Computed values

With r2SCAN meta-GGA, we obtain for GaInBa₂O₅ (space group Cm, monoclinic) (-0.5% biaxial strain in the (001) plane) a volume of 16.1 Å³/atom.

Calculations on TiPt₄CoRu₂ (space group P4/mmm, tetragonal) with DFT (PBEsol) (remark: not the ground state) yield an energy of formation of -0.33 eV/atom.

With PET-OMAD-S (machine-learned potential), we obtain for TaAs (space group Fm-3m) a volume of 17.7 Å³/atom.

With HSE12s, we obtain for Pd₃LiSr₃ (space group Cmcm, orthorhombic) a theoretical band gap of 0.00 eV.

Calculations on PtSnS₂Te₂ (space group Imm2, orthorhombic) (+2% uniaxial strain along [010]) with mBEEF yield a theoretical band gap of 0.00 eV.

Calculations on Y4Ag2InGa (space group R-3m) with PET-OMat-S (machine-learned potential) yield an elastic constant C44 of 25.20 GPa, a Poisson's ratio (Hill average) of 0.305, a longitudinal speed of sound in a polycrystal of 3.956 km/s, a transverse speed of sound in a polycrystal of 2.094 km/s and an elastic Debye temperature of 239.3 K.

With DFT (PBEsol), we obtain for InNa₅F₈ (space group I-4, tetragonal) a mean electron mass of 0.59 m_e.

Calculations on CrTa₇ (space group I4/mmm, tetragonal) with DFT (PBEsol) yield a bulk modulus of 210 GPa.

With DFT (PBEsol), we obtain for YPd4Cu2In (space group R-3m) a volume of 15.8 Å³/atom.

Calculations on Sn₂HgNiU₂ (space group P-6m2, hexagonal) with HSE06 hybrid DFT yield a net moment of 1.13 μB/atom.

With PBEsol+DMFT, we obtain for SrCuSe2 (space group Cmcm) (+1.2% biaxial strain in the (001) plane) a theoretical band gap of 0.00 eV.

Calculations on Fe₃SiTe₂ (space group P6₃/mmc, hexagonal) with r²SCAN+rVV10 yield an energy of formation of -0.15 eV/atom.